Calculated properties

amorphous-phase InGaZnO₄, O atom (bonded to 3 Ga; 3.10 Å from the defect) at interstitial H (charge -1; as H on metal; nearest metals Ga at 1.8 Å, In at 2.0 Å, Ga at 2.9 Å, In at 2.9 Å and In at 3.0 Å) by r²SCAN (remark: not checked against measurements; a learned potential made the glass; usually not the lowest form at this charge; without the cell's charged background, about 0.2 eV higher per unit of positive charge; with the core hole its sign may differ) -> O 1s BE shift (initial state only) vs. mean O BE of the defect-free film 0.27 eV, initial-state O 1s core-level shift (CLS) from the same atom's binding energy in the pristine structure -0.03 eV